Calculated properties

Calculations on a magnesium substitutional on hafnium next to a vacancy on the oxygen sublattice in monoclinic HfO2 (space group P21/c, No. 14) (on the O site with 3 Hf neighbours at a mean 2.08 Å, net spin 0 μB at charge +2 and 1 μB at charge +1) with DFT-r2SCAN (remark: one charge is never the lowest (negative U)) yield a mass-weighted structural difference ΔQ = (Σ m_i ΔR_i²)^½ between charge states +2 and +1 of 4.84 amu^½ Å and a peak atomic displacement for the +2/+1 charge-state pair of 0.70 Å.

With transition-state theory on HSE06-D3(BJ)//r²SCAN+rVV10, we obtain for the reaction O-GeCl3* + NH3 → O-GeCl2(NH2)* + HCl (co-reactant's ligand exchange; following O-H* + GeCl4 → O-GeCl3* + HCl; the grafted Ge is bonded to one O of the surface) on α-cristobalite SiO2(101) with a single-silanol density of 4.9 nm⁻² (1.63 nm² cell) (remark: r2SCAN+rVV10 missed its lab check on barriers; the products lie above the transition state) a log10 of the barrier-crossing rate in s⁻¹ per vacant site from the gas phase at 100 °C and 1 Torr of 3.7, a log10 of the barrier-crossing rate in s⁻¹ per vacant site from the gas phase at 200 °C and 1 Torr of 3.2, a log10 of the barrier-crossing rate in s⁻¹ per vacant site from the gas phase at 300 °C and 1 Torr of 2.8, a log10 of the barrier-crossing rate in s⁻¹ per vacant site from the gas phase at 400 °C and 1 Torr of 2.6, a log_10 k(100 °C) for barrier crossing by the adsorbed reactant (k in s⁻¹) of 5.3 and a log_10 k(200 °C) for barrier crossing by the adsorbed reactant (k in s⁻¹) of 6.8.

With r²SCAN+rVV10, we obtain for the reaction Si-N + H2 → Si-H + H-N of one molecule with one Si-N bond in a-SiCN:H (21 at.% H, Si46N32C26H28) (at one 1.79 Å bond picked as typical, with the attacked Si bonded to 4 N, and the leaving N to 3 Si at angles of 115° and 124° to the bond) (remark: not checked against measurements; the glass is a bond-switching model; this glass's gap and easiest reactions may be those of defects) an energy of the molecular precursor state relative to the gas-phase molecule plus the empty glass of 0.46 eV.

With LAK ΔSCF on r²SCAN geometries, we obtain for an N atom (bonded to 6 Ti at 2.05 to 2.14 Å; 3.0 Å from the defect's centre; 1.1 Å into the electrode from the electrode's outer plane that the polarization points towards) at C on N's site (1.1 Å into the electrode from the electrode's outer plane that the polarization points towards) in a stack of orthorhombic-phase Hf0.5Zr0.5O2 with TiN(111) top and bottom electrodes and 5.6 O atoms added per nm² (remark: atoms' shifts narrowly missed their lab check; one small model of the interface; the oxide has a head-to-head domain wall) a N 1s BE (vs. E_F, calibrated to one measured line) of 397.46 eV and a N 1s XPS chemical shift from the mean line of the electrode interior in the defect-free stack of 0.56 eV.

With DFT-r2SCAN, we obtain for ordered Os-for-Mo substitution (1 per 16 Mo sites) in Mo (space group Im-3m, No. 229) (neutral Mo15Os cell of symmetry Pm-3m, in tension along [100], other stresses relaxed) a σ_true at 1% tensile strain of 3.72 GPa, a σ_true at 2.5% tensile strain of 9.08 GPa, a σ_true at 5% tensile strain of 17.0 GPa, a σ_true at 7.5% tensile strain of 23.0 GPa, a σ_true at 10% tensile strain of 27.1 GPa and a σ_true at 11.2% tensile strain of 28.1 GPa.

With DFT-r2SCAN, we obtain for an O atom (bonded to 1 In, 2 Ga and 1 Zn; 2.47 Å from the defect) at an O vacancy with one H 2.6 Å away (charge -1; as H on metal; the missing O was bonded to 1 In, 1 Ga and 1 Zn; the metals nearest to the vacant site are In at 1.5 Å, Ga at 1.6 Å, Ga at 2.6 Å, Ga at 3.5 Å and Ga at 3.6 Å) in amorphous InGaZnO4 (remark: not checked against measurements; a learned potential made the glass; the structure isn't a minimum in HSE06; metals trap two of the electrons, and in HSE06 such forms are almost never as stable as charge +1; without the cell's charged background, about 0.2 eV higher per unit of positive charge; with the core hole its sign may differ) an initial-state O 1s core-level binding energy shift relative to the O average in the defect-free film of -0.17 eV and an initial-state ΔBE(O 1s) vs. the same atom without the defect of 0.04 eV.

With HSE06 ΔSCF on r²SCAN geometries, we obtain for a titanium substitutional on zirconium next to a native oxygen interstitial in m-ZrO2 (charge -2, atom: Ti with 7 O at 1.86 to 2.62 Å, part of the defect) (remark: such values missed their lab check, which had only other elements) a Ti 2p core-level binding energy shift relative to substitutional Ti on the Zr site in charge state 0 of -0.58 eV.

Calculations on the reaction O-H* + InMe3 → O-InMe2* + CH4 (first ligand exchange) on Ge(100)-(2×1), with one OH and one H on each dimer, and every OH on the same side of the row (1.28 nm² cell) with transition-state theory on HSE06-D3(BJ)//r²SCAN+rVV10 (remark: r2SCAN+rVV10 missed its lab check on barriers) yield a log10 r (r in s⁻¹ per free site), from the gas phase at 1 Torr and 100 °C of 2.9, a log10 r (r in s⁻¹ per free site), from the gas phase at 1 Torr and 200 °C of 2.2, a log10 r (r in s⁻¹ per free site), from the gas phase at 1 Torr and 300 °C of 1.7, a log10 r (r in s⁻¹ per free site), from the gas phase at 1 Torr and 400 °C of 1.4, a base-10 logarithm of the rate constant (s⁻¹) at 100 °C, with the adsorbed state as the initial state of 2.9 and a base-10 logarithm of the rate constant (s⁻¹) at 200 °C, with the adsorbed state as the initial state of 5.1.